Calculated properties

Formula & Space group & Case & Theory & Remark & Result \\
\hline
KCdClBr2 & P21/m & - & MACE-MPA-0 (machine-learned potential) & doubtful: it relaxed to a cell whose proportions differ from the given one's by over 8%; without LO-TO splitting & maximum zone-center phonon frequency (no LO-TO splitting) 227 cm^-1 \\
Pb7S5Se2 & R3m & - & PBEsol & - & mass density 7.433 g cm⁻³; average nearest-neighbor distance 2.751 Å; unit-cell edge length a 5.016 Å; lattice parameter c 54.41 Å; mean bond length between the Pb site and its 4 nearest neighbours 2.863 Å \\
TiTaZn4 & P4/mmm & - & HSEsol+SOC & - & calculated bandgap 0.00 eV \\
Al3B3As4Sb2 & P3m1 & - & SevenNet-l3i5+D3(BJ) (machine-learned potential) & - & frequency of the lowest Γ-point optical mode (negative values denote imaginary frequencies) 33.68 cm^-1 \\
TiAgZnSn & P4mm & - & HISS & - & electronic DOS in a window of about ±0.2 eV centered on the Fermi energy 0.386 states/eV per atom; average Fermi velocity 5.027 10⁵ m/s \\
In2AlNAs2 & P3m1 & - & HSEsol & - & electronic DOS in a window of about ±0.2 eV centered on the Fermi energy 0.066 states/eV per atom; G_VRH 32.83 GPa; aggregate Young's modulus Y (VRH) 87.04 GPa; elastic constant C11 127.2 GPa; elastic constant C12 59.38 GPa; elastic constant C13 52.04 GPa \\
Ta6CN2 & P312 & - & HSE12 & - & elastic constant C33 564.2 GPa; elastic constant C44 186.7 GPa; Poisson's ratio (Hill) 0.263; longitudinal acoustic velocity (polycrystalline average) 5.902 km/s; polycrystalline transverse sound velocity 3.349 km/s; θD from the mean sound velocity 467.9 K \\
YRuPdSi2 & I-4m2 & - & PET-OMat-S (machine-learned potential) & - & formation energy -0.91 eV atom⁻¹ \\
Ba2CoSi & R3m & - & BEEF-vdW & - & electronic DOS in a window of about ±0.2 eV centered on the Fermi energy 1.252 states/eV per atom; average Fermi velocity 1.949 10⁵ m/s \\
Ga3AlSb4 & Amm2 & +1.2% uniaxial strain along [001] & LDA & - & energy relative to the unstrained structure 0.802 meV per atom; axial stress under uniaxial loading (tensile positive) 0.775 GPa \\
AgZrRuRh & F-43m & same cell size and shape as MgZrRuRh & HSE06 & - & electronic DOS in a window of about ±0.2 eV centered on the Fermi energy 0.806 states/eV per atom; average Fermi velocity 3.902 10⁵ m/s \\
ZnHg2TeSSe & P21 & - & r2SCAN & - & formation energy -0.40 eV atom⁻¹ \\